Computed values

Pd on the Ag site (site 3 of 3) in Ag2Cu (C2/m, No. 12) (1 out of 24) was studied in SG4 (remark: doubtful: it includes the strain energy of another functional's geometry), where its substitutional energy equals -0.20 eV.

Bi on the Sb site (4-fold site) in Sr2Pd4PSb3 (P-4m2, No. 115) (1 out of 12) was studied in HSE06 (remark: doubtful: it includes the strain energy of another functional's geometry), where its substitutional energy equals 0.55 eV.

Within PBEsol, Fe substituting for Zr (site 1 of 4) in Zr5Te6 (P-3m1) (1 in 15) is found to have a substitutional energy of 3.45 eV.

Ag on the Fe site (site 3 of 3) in MnFe2Pt2Ni (P4/mmm, No. 123) (1 out of 16) was studied in MACE-MPA-0 (machine-learned potential) (remark: not the ground state), where its substitutional energy equals 0.77 eV.

Within PBEsol, N on the O site (site 1 of 3) in γ-trititanium pentoxide (C2/c, No. 15) (1 out of 20) is found to have a substitutional energy of 2.29 eV.

Mn on the Fe site in FeCoAs (P-62m, No. 189) (1 out of 9) was studied in PBEsol, where its substitutional energy equals -0.30 eV.

Cl on the F site (next to 2 Co) in weberite-type Ag2CoAlF7 (1 out of 28) was studied in r2SCAN+rVV10 (remark: doubtful: it includes the strain energy of another functional's geometry), where its substitutional energy equals 1.59 eV.

Bi on the Sb site in Al5AsSb4 (I-4, No. 82) (1 out of 16) was studied in HSE06, where its substitutional energy equals 0.56 eV.

Sn on the Y site in y-YDS (1 out of 8) was studied in optB88-vdW (remark: doubtful: it includes the strain energy of another functional's geometry), where its substitutional energy equals 7.68 eV.

Ti substituting for Hf (site 2 of 2) in Hf2Pt3Ni3 (P63/mmc) (1 in 12) was studied in HSE06, where its substitutional energy equals 0.71 eV.

Within GAM, Sr substituting for La in BaLaCuSe3 (Pnma) (1 in 8) (remark: doubtful: it includes the strain energy of another functional's geometry) is found to have a substitutional energy of 1.50 eV.

Al on the Si site (site 3 of 3) in Si5GeSn4 (I-4m2, No. 119) (1 out of 15) was studied in r2SCAN+D3(BJ)-ATM, where its substitutional energy equals 0.21 eV.